First-principles data

## In₅BrCl₄ [I4/m, #87]
r2SCAN+rVV10 results
ΔE_f: -0.9 eV atom⁻¹

## intermetallic YPt₆Ga [P4/mmm, #123]
r2SCAN meta-GGA results
ΔE_f: -0.8 eV atom⁻¹

## C₈H₁₀N₄O₅ [P-1, #2]
r2SCAN+rVV10 results
ΔE_f: -0.3 eV atom⁻¹

## potassium silver vanadium chloride (K₃Ag₂VCl₉) [P-3m1, #164]
r2SCAN+U+rVV10 results
ΔE_f: -1.5 eV atom⁻¹

## CaFeZnP [P4/nmm]
r2SCAN meta-GGA results
ΔE_f: -0.5 eV atom⁻¹

## intermetallic Mg₂InGa [P4/mmm, #123]
r2SCAN meta-GGA results
ΔE_f: -0.1 eV atom⁻¹

## potassium thallium protactinium iodide (KTlPaI₆) [P-31c, #163]
r2SCAN+rVV10 results
ΔE_f: -1.2 eV atom⁻¹

## VCoIrGa [F-43m]
r2SCAN meta-GGA results
ΔE_f: -0.5 eV atom⁻¹